crystal & system & functional & remark & ΔE$_{el}$(separated reactants → product complex) [kJ mol⁻¹] \\
\hline
OH⁻-mediated Si–Ge bond scission in the SiGe model cluster SiH$_{2}$(GeH$_{3}$)-GeH$_{3}$ in water & no further explicit waters, etchant at 1 mol/L, associative path & ωB97M-V/SMD//B3LYP-D4 & this method missed its lab check; with so few waters the separated reactants lie too high, so the etchant seems too reactive & -104.0 \\
H$_{2}$O$_{2}$-induced Si–Ge bond oxidation with F⁻ participation in aqueous medium for a cluster mimicking SiGe (SiH$_{2}$(OH)-GeH$_{3}$) & 3 further explicit waters, etchant at 1 mol/L, its parts already together, multistep oxidation & ωB97M-V/SMD//B3LYP-D4 & this method missed its lab check & -507.9 \\
Ge-Ge scission by NH$_{2}$O⁻(aq) (Ge model cluster: Ge(OH)$_{3}$-GeH$_{3}$) & 3 further explicit waters, etchant at 1 mol/L, associative path & ωB97M-V/SMD//B3LYP-D4 & this method missed its lab check & -86.5 \\
HF attack on a VO(OH)$_{2}$-OVO(OH)$_{2}$ cluster representing V$_{2}$O$_{5}$ with V–O bond rupture in aqueous medium & 3 further explicit waters, etchant at 1 mol/L, a path on which the metal first binds the new group & ωB97M-V/SMD//B3LYP-D4 & this method missed its lab check; includes the metal's uptake of water; the metal may hold too few waters; forms with a further bridge, which can be much lower, were left out & -50.9 \\
aqueous cleavage of the B-O bond of B(OH)2-OPO(OH)2 (a cluster model of borophosphosilicate glass) by H3PO4 & 3 further explicit waters, etchant at 1 mol/L, associative path & ωB97M-V/SMD//B3LYP-D4 & this method missed its lab check & -69.2 \\
H$_{3}$PO$_{4}$ attack on a Si(OSiH$_{3}$)(OH)$_{2}$-OSiH$_{3}$ cluster representing SiO$_{2}$ with Si–O bond rupture in aqueous medium & 1 further explicit water, etchant at 1 mol/L, associative path & ωB97M-V/SMD//B3LYP-D4 & this method missed its lab check & -41.7 \\
HF attack on a Ge(OH)$_{3}$-OSiH$_{3}$ cluster representing oxidized SiGe with Ge–O bond rupture in aqueous medium & 4 further explicit waters, etchant at 1 mol/L, associative path & ωB97M-V/SMD//B3LYP-D4 & this method missed its lab check & -51.1 \\